Computed values

Q: What does DFT-PBEsol give for the (11-20) surface of Sc3InN4 (R-3m) (8.0 Å film)?
A: The conduction band minimum below the vacuum level is 3.26 eV.

Task: estimate the HSE06@PBE result for the (001) surface of scheelite-type zirconium germanate (d$_{slab}$ = 10.5 Å).
Answer: conduction band minimum below the vacuum level 3.08 eV

Q: What does vdW-DF2 give for the (001) surface of ordered Si$_{0.5}$Ge$_{0.5}$ (#51) (16.8 Å film with H-terminated surfaces)?
A: The conduction band minimum below the vacuum level is 4.07 eV.

Q: What does HSE03 give for neutral In on the Ga site in a sheet of ordered In$_{0.5}$Ga$_{0.5}$Se (48 atoms per supercell) (remark: doubtful)?
A: The conduction band minimum below the vacuum level is 3.44 eV.

Task: estimate the rSCAN result for the (001) surface of magnesium oxide (#225) (d$_{slab}$ = 8.4 Å).
Answer: conduction band minimum below the vacuum level 1.32 eV
In experiments on MgO (Fm-3m), the electron affinity is 1 eV.

Task: estimate the DFT (LDA) result for the (010) surface of strontium magnesium fluoride (#36) (d$_{slab}$ = 22.1 Å).
Answer: conduction band minimum below the vacuum level 1.89 eV

Q: What does DFT-PBEsol give for the (110) surface of antifluorite magnesium stannide (d$_{slab}$ = 9.5 Å)?
A: The conduction band minimum below the vacuum level is 3.48 eV.

Task: estimate the PBE+D3(BJ) result for the (100) surface of guanajuatite (bismuth selenide) (d$_{slab}$ = 11.7 Å).
Answer: conduction band minimum below the vacuum level 4.35 eV

Task: estimate the optB88-vdW result for the (001) surface of α-germanium (9.9 Å film with H-terminated surfaces).
Answer: conduction band minimum below the vacuum level 3.84 eV

Q: What does HSE06@PBE give for the (010) surface of InAlP2 (Pmc21) (13.8 Å film) (remark: doubtful: the step to a band edge, which was taken from another method's bands, may not hold here)?
A: The conduction band minimum below the vacuum level is 3.65 eV.

Task: estimate the DFT-PBE result for the (11-20) surface of Pb3S2Se (P-3m1) (4.2 Å film).
Answer: conduction band minimum below the vacuum level 3.11 eV

Task: estimate the DFT-HSE06 result for an atomically thin sheet of platinum disulfide (#164) (2L).
Answer: conduction band minimum below the vacuum level 4.60 eV

Q: What does DFT-PBE give for the (100) surface of Al3Sb2P (I-4m2) (8.5 Å film)?
A: The conduction band minimum below the vacuum level is 4.16 eV.

Task: estimate the HSE06@PBE result for an atomically thin sheet of 2H-SSeW (#186) (1-layer) (remark: doubtful).
Answer: conduction band minimum below the vacuum level 3.66 eV

Task: estimate the DFT (LDA) result for the (010) surface of ordered Cd$_{0.75}$Hg$_{0.25}$Te (#8) (d$_{slab}$ = 6.9 Å).
Answer: conduction band minimum below the vacuum level 3.85 eV

Q: What does DFT-PBEsol give for the (11$\bar{2}$0) surface of ordered InP$_{0.5}$Sb$_{0.5}$ (#160) (d$_{slab}$ = 8.8 Å)?
A: The conduction band minimum below the vacuum level is 3.95 eV.

Q: What does HSE06@PBE give for the (11$\bar{2}$0) surface of NaOSY (#156) (d$_{slab}$ = 4.2 Å)?
A: The conduction band minimum below the vacuum level is 1.95 eV.

Q: What does vdW-DF-cx give for an atomically thin sheet of Cl$_{6}$MnNi$_{2}$ (#12) (2L)?
A: The conduction band minimum below the vacuum level is 5.66 eV.

Q: What does HSE06@PBE give for an atomically thin sheet of 1T-SSeSn (2L) (remark: doubtful)?
A: The conduction band minimum below the vacuum level is 4.85 eV.

Q: What does HSE06@PBE give for the (110) surface of ordered Ge$_{0.5}$Si$_{0.5}$O$_{2}$ (#20) (d$_{slab}$ = 5.1 Å)?
A: The conduction band minimum below the vacuum level is 3.86 eV.

Q: What does PBE+D3(BJ) give for an atomically thin sheet of ordered GaTe$_{0.5}$Se$_{0.5}$?
A: The conduction band minimum below the vacuum level is 3.82 eV.

Task: estimate the DFT-PBEsol result for the (11$\bar{2}$0) surface of Cd$_{2}$IP (#156) (d$_{slab}$ = 10.9 Å).
Answer: conduction band minimum below the vacuum level 4.03 eV

Task: estimate the DFT-r2SCAN result for the (001) surface of tetragonal rutile vanadium dioxide (d$_{slab}$ = 4.3 Å).
Answer: conduction band minimum below the vacuum level 5.13 eV

Q: What does DFT-PBEsol give for the (001) surface of B1 potassium iodide (d$_{slab}$ = 14.0 Å)?
A: The conduction band minimum below the vacuum level is 1.75 eV.
Measurements on KI (Fm-3m) find an electron affinity of 1.1 eV.

Task: estimate the DFT-PBEsol result for the (100) surface of AlAs$_{2}$Ga$_{2}$N (#119) (d$_{slab}$ = 3.7 Å).
Answer: conduction band minimum below the vacuum level 4.41 eV

Q: What does PBE0@PBE give for the (110) surface of monoclinic gallium oxide (d$_{slab}$ = 12.0 Å) (remark: doubtful: the cells may differ in a second way, such as a distortion that only some of them made, so their differences needn't come from the stated change)?
A: The conduction band minimum below the vacuum level is 4.38 eV.
In experiments on Ga2O3 (C2/m), the electron affinity is 4 eV.

Q: What does DFT (LDA) give for an atomically thin sheet of yttrium(III) selenide (#166) (2L)?
A: The conduction band minimum below the vacuum level is 5.02 eV.

Q: What does PBE0@PBE give for the (11$\bar{2}$0) surface of sodium yttrium sulfide (#166) (d$_{slab}$ = 8.0 Å)?
A: The conduction band minimum below the vacuum level is 1.77 eV.

Task: estimate the DFT (LDA) result for the (11$\bar{2}$0) surface of PbSSeSn (#160) (d$_{slab}$ = 6.4 Å).
Answer: conduction band minimum below the vacuum level 4.11 eV

Task: estimate the PBE+D3 result for a (0001) slab of cadmium metastannate (around 15 Å in thickness, indices relative to the ordered structure's axes, outermost Cd exchanged for Sr).
Answer: conduction band minimum below the vacuum level 1.34 eV

Q: What does HSEsol give for the (110) surface of zincblende aluminum arsenide (#216) (d$_{slab}$ = 10.0 Å)?
A: The conduction band minimum below the vacuum level is 4.41 eV.
As measured, AlAs (F-43m) has an electron affinity of 3.5 eV (approximate value).

Q: What does DFT-PBE give for the (110) surface of zincblende aluminum nitride (d$_{slab}$ = 10.8 Å)?
A: The conduction band minimum below the vacuum level is 3.03 eV.
Experimentally, AlN (wurtzite, P63mc) has an electron affinity of 1.9 eV (298 K).